{"formula": "Ru(EtCp)2 adsorbed on bare TiN(111), ending in Ti", "case": "0.68 intact molecules per nm²", "xc": "r2SCAN+rVV10", "remark": "the program warned about an electronic state; partly dissociated, with a bond stretched by over 18%; may include a change of the slab's magnetic state; the slab's magnetism is unchecked; the slab's magnetism is probably much exaggerated; at best metastable, as a reacted form is lower in r2SCAN+rVV10", "shortest Ru_ads–Ti_surf bond distance [Å]": 2.24, "shortest C_ads–Ti_surf bond distance [Å]": 2.13, "shortest H_ads–Ti_surf bond distance [Å]": 2.03, "largest-magnitude change in Ru-C bond length on adsorption (signed) [Å]": 2.412, "largest change in C-C bond length on adsorption [Å]": 0.125, "largest-magnitude change in C-H bond length on adsorption (signed) [Å]": 0.047}